DFT results

tetragonal Co1 Fe1 Pt1 Ti1 in P4mm, uniaxial strain ε = +2% along [110]
functional: PET-OMat-S (machine-learned potential)
energy difference ΔE with respect to the unstrained lattice: 3.392 meV atom⁻¹
uniaxial stress (+ tensile, − compressive): 4.109 GPa

Ga4PAs2Sb in Pm, -0.5% biaxial strain in the (100) plane
functional: DFT (PBEsol)
energy difference ΔE with respect to the unstrained lattice: 0.650 meV atom⁻¹
mean in-plane stress (negative in compression): -0.769 GPa

tetragonal Si3 Sr5 in I4/mcm, (001) plane strained biaxially by +0.5%
functional: PET-OMat-S (machine-learned potential)
energy difference ΔE with respect to the unstrained lattice: 0.238 meV atom⁻¹
mean in-plane stress (negative in compression): 0.250 GPa

hexagonal ordered W0.5Mo0.5STe in P-6m2, (0001)-plane biaxial strain: +1.6%, cell clamped out of plane
functional: r2SCAN+rVV10
energy difference ΔE with respect to the unstrained lattice: 6.819 meV atom⁻¹
mean in-plane stress (negative in compression): 3.175 GPa

orthorhombic Al1 Ga1 N1 P1 in Pmm2, uniaxial strain ε = -1.5% along [100]
functional: DFT (PBEsol)
energy difference ΔE with respect to the unstrained lattice: 2.047 meV atom⁻¹
uniaxial stress (+ tensile, − compressive): -2.715 GPa

orthorhombic ordered Ge0.25Si0.75O2 in Immm, (010)-plane biaxial strain: +3%, cell clamped out of plane
functional: rigid-ion Morse (force field)
energy difference ΔE with respect to the unstrained lattice: 33.43 meV atom⁻¹
mean in-plane stress (negative in compression): 19.25 GPa

Ag2Cu3InSn2 in Pm, -1% uniaxial strain along [010]
functional: MACE-MPA-0 (machine-learned potential)
energy difference ΔE with respect to the unstrained lattice: 0.248 meV atom⁻¹
uniaxial stress (+ tensile, − compressive): -0.415 GPa

W2SSe3 in Pmn21, +5.4% shear strain between [100] and [010]
functional: r2SCAN+D3(BJ)
energy difference ΔE with respect to the unstrained lattice: 2.804 meV atom⁻¹
shear stress: 0.751 GPa

Ba3SnTi2O9 in P4/mmm, +1% biaxial strain in the (100) plane, other dimensions held
functional: DFT (PBE)
energy difference ΔE with respect to the unstrained lattice: 2.990 meV atom⁻¹
mean in-plane stress (negative in compression): 3.422 GPa

rhombohedral ordered Cd0.5Zn0.5Te0.5Se0.5 in R3m, [1-100]–[0001] shear strain: +1.2%
functional: PET-OMAD-S+D3(BJ) (machine-learned potential)
energy difference ΔE with respect to the unstrained lattice: 0.179 meV atom⁻¹
shear stress: 0.177 GPa

trigonal ordered Sn0.25Si0.75C in P3m1, (0001) plane strained biaxially by -3%
functional: PET-OMAD-S (machine-learned potential)
energy difference ΔE with respect to the unstrained lattice: 32.89 meV atom⁻¹
mean in-plane stress (negative in compression): -15.74 GPa

hexagonal Ag1 Al1 in P-6m2, (0001) plane strained biaxially by -1.6%
functional: EAM (force field)
remark: doubtful: it relaxed to a cell whose proportions differ from the given one's by over 8%
energy difference ΔE with respect to the unstrained lattice: 6.104 meV atom⁻¹
mean in-plane stress (negative in compression): -3.783 GPa

InAlO3 in Imma, +1% biaxial strain in the (010) plane
functional: CHGNet 0.3.0+D3(BJ) (machine-learned potential)
energy difference ΔE with respect to the unstrained lattice: 2.220 meV atom⁻¹
mean in-plane stress (negative in compression): 3.506 GPa

monoclinic Mo1 S3 Ti1 in P21/m, (001) plane strained biaxially by -1.5%
functional: MACE-MPA-0 (machine-learned potential)
energy difference ΔE with respect to the unstrained lattice: 4.401 meV atom⁻¹
mean in-plane stress (negative in compression): -2.820 GPa

Mn3Co2Pt5 in P2/m, +1.12% shear strain between [001] and [010]
functional: SevenNet-l3i5 (machine-learned potential)
energy difference ΔE with respect to the unstrained lattice: 0.419 meV atom⁻¹
shear stress: 0.855 GPa

tetragonal Nb1 O6 Pb2 Zr1 in P4mm, (001) plane strained biaxially by +2.4%
functional: r2SCAN meta-GGA
remark: doubtful
energy difference ΔE with respect to the unstrained lattice: 10.98 meV atom⁻¹

orthorhombic Co1 Fe2 Ni1 in Pmmm, (001) plane strained biaxially by -1%
functional: EAM (force field)
energy difference ΔE with respect to the unstrained lattice: 2.013 meV atom⁻¹
mean in-plane stress (negative in compression): -2.910 GPa

zinc-blende ZnSe in F-43m, +1% biaxial strain in the (001) plane
functional: DFT (PBE)
energy difference ΔE with respect to the unstrained lattice: 0.878 meV atom⁻¹

Sn2S3Se in Cm, +1.5% biaxial strain in the (100) plane, other dimensions held
functional: r2SCAN+D3(BJ)
energy difference ΔE with respect to the unstrained lattice: 5.227 meV atom⁻¹
mean in-plane stress (negative in compression): 2.264 GPa

trigonal ordered CdS0.5Se0.5 in P3m1, uniaxial strain ε = +1.5% along [11-20]
functional: PET-MAD-S 1.6 (machine-learned potential)
energy difference ΔE with respect to the unstrained lattice: 0.830 meV atom⁻¹
uniaxial stress (+ tensile, − compressive): 0.685 GPa

orthorhombic Cl1 O4 P1 Sn2 in Ama2, (001) plane strained biaxially by -0.8%
functional: PET-OMAD-S (machine-learned potential)
energy difference ΔE with respect to the unstrained lattice: 0.609 meV atom⁻¹
mean in-plane stress (negative in compression): -0.707 GPa

orthorhombic ordered In0.25Al0.75Sb in Pmm2, (100) plane strained biaxially by -2.25%
functional: PBE+D3(BJ)
energy difference ΔE with respect to the unstrained lattice: 10.16 meV atom⁻¹
mean in-plane stress (negative in compression): -2.377 GPa

Se4 Sn1 Ti1, nanosheet, -1.6% in-plane biaxial strain
functional: DFT (PBE)
energy difference ΔE with respect to the unstrained lattice: 5.422 meV atom⁻¹
mean normal membrane stress (tension positive): -1.237 N/m

rhombohedral C1 N1 Ti2 in R-3m, uniaxial strain ε = -0.8% along [0001]
functional: PET-MAD-S 1.6 (machine-learned potential)
energy difference ΔE with respect to the unstrained lattice: 0.741 meV atom⁻¹
uniaxial stress (+ tensile, − compressive): -2.959 GPa